DFT results

Within HISS, oxygen vacancy near the a-HfO2/a-InGaZnO4 interface (1.8 Å from interface 2 in a-HfO2, coordinated by 3 Hf) (remark: one site in one model; shallow levels aren't counted; the defect moves or rebonds away from this site; a lower structure may be missing) is found to have an only stable charge state within the gap of amorphous InGaZnO4 of 2 e.
an O monovacancy with additional H and F near the interface of amorphous InGaZnO4 capped with amorphous SiO2 (model 2) (d_int = 5.7 Å (in a-SiO2, from interface #1)) was studied in DFT (r2SCAN) (remark: one site in one model; shallow levels aren't counted), where its only stable charge state within the gap of amorphous InGaZnO4 equals 0.00 e.
oxygen-vacancy–hydrogen complex near the interface of an amorphous Al2O3 film on amorphous InGaZnO4 (d_int = 2.0 Å (in a-Al2O3, from interface #2)) was studied in DFT (r2SCAN) (remark: one site in one model; shallow levels aren't counted; the passivant doesn't stay bonded at the defect; a nearby site is lower; a lower state of another sort isn't counted; includes a wider rearrangement of the stack), where its only stable charge state within the gap of amorphous InGaZnO4 equals 3 e.